Simulation summary

formula; space group; method; result
Li5ScO4; P2/m; r2SCAN meta-GGA; "field gradient Vzz (Sc) -3.26 ×10²¹ V/m²; field gradient's asymmetry (Sc) 0.56; quadrupole coupling size (Sc) 17.3 MHz; highest NQR line (Sc) 3.60 MHz"
Pd5CuGe; C2/c; r2SCAN meta-GGA; "field gradient Vzz (Cu) -0.56 ×10²¹ V/m²; field gradient's asymmetry (Cu) 0.61; quadrupole coupling size (Cu) 3.00 MHz; highest NQR line (Cu) 1.59 MHz; field gradient Vzz (Ge) 7.02 ×10²¹ V/m²; field gradient's asymmetry (Ge) 0.67"
BaIr2GeP; I4mm; r2SCAN meta-GGA; "quadrupole coupling size (Ge) 19.4 MHz; highest NQR line (Ge) 3.23 MHz; field gradient Vzz (P) -2.55 ×10²¹ V/m²; field gradient's asymmetry (P) 0.00"
Cs2GeF6; Fm-3m; r2SCAN shifted to the HSE06 gap; "onset of direct absorption at 10 per μm 9.52 eV; direct absorption at 589 nm 0.00 per μm; efficiency of an ideal solar cell 0.5 μm thick by direct absorption 0.0 %"